{"formula": "BeZn2S3", "sg": "P3m1", "xc": "HSE06 hybrid DFT", "computed bandgap energy [eV]": 4.0}
{"formula": "PbZnSSe", "sg": "P3m1", "xc": "DFT (PBEsol)", "min. optical phonon freq. at Γ (imag. as negative) [cm-1]": 46.79}